First-principles data

At the DFT (PBEsol) level, a (11-20) film of CaAlSi (about 10 Å thick (on the ordered crystal's own axes), with Mg for the outermost Ca) shows a calculated Eg of 0.00 eV.
According to optB88-vdW, Vac_Si^× (next to 3 Mo, 2 Nb and 9 Si) in MoNb2Si6 (space group C222) (36-atom supercell) has a near-Fermi-level density of states (DOS, window half-width ≈ 0.4 eV) of 0.353 states/eV per atom.
At the DFT-LDA level, Vac_Sb^× in ThSbSe (space group P4/nmm) (24-atom supercell) shows a near-Fermi-level density of states (DOS, window half-width ≈ 0.4 eV) of 0.578 states/eV per atom.
According to HSE06 hybrid DFT, an atomically thin sheet of GeS has an E_vac − E_CBM of 2.89 eV.
At the PET-OMAD-S (machine-learned potential) level, an AlGaIn2N4(0 1 0) slab (space group Cm) (slab thickness = 8.4 Å) shows a surface energy γ of 1.60 J/m².
According to PET-OMAD-S (machine-learned potential), Vac_Al^× (next to 7 Al and 5 Cu) in Al3Cu2 (space group Immm) (35-site supercell, μ_Al at the Al-rich limit) has an E_form of 0.45 eV.
According to PBE+D3(BJ), Li3PSeS3 (space group Cm) (remark: doubtful: it includes the strain energy of another functional's geometry) has an energy relative to the composition-weighted average of Li3PS4 and Li3PSe4 in their I-42m forms of 2.110 meV/atom.
According to DFT (PBEsol), S_i^× in Sr4Se3S (space group Pm-3m) (32-atom supercell, referenced to the pure elements) (remark: doubtful: it includes the strain energy of another functional's geometry) has an E_form of 0.64 eV.
According to DFT-LDA, Cl_O (4-fold site) in H2FeSO5 (space group C2/c) (site fraction 1/20) has a net spin magnetization integrated over the cell of 15 μB and a largest atomic spin magnetic moment of 3.418 μB.
At the rSCAN level, LiNa3I4 (space group Pm-3m) (remark: doubtful: it includes the strain energy of another functional's geometry) shows an energy relative to the composition-weighted average of NaI and LiI in their Fm-3m forms of 12.92 meV/atom.
At the r2SCAN meta-GGA level, Ni_Zn^× (6-fold site) in Zn2Ni3O8 (space group P63mc) (26-atom supercell) shows a net spin magnetization integrated over the cell of 2.001 μB and a largest atomic spin magnetic moment of 1.425 μB.
Measurements on HgTe (F-43m) find an electron affinity of 5.5 eV. According to DFT (PBE), a wurtzite HgTe(10-10) slab (slab thickness = 8.0 Å) has an E_vac − E_CBM of 4.27 eV.